| Crystal | Symmetry | Case | Theory | E_strain [meV/atom] | Direction-averaged in-plane stress σip (positive for tension) [GPa] |
|---|---|---|---|---|---|
| Hf₃Ge₃N₈ | R3̄m | (112̄0) in-plane biaxial strain of +3%, no out-of-plane cell relaxation | r²SCAN | 31.62 | 13.47 |